DFT results

diffusion of the interstitial O along the (103)[010] symmetric tilt grain boundary in C11b WSi2 | r²SCAN (remark: not checked against measurements) | point-defect segregation energy from bulk WSi2 (negative if exothermic) -1.45 eV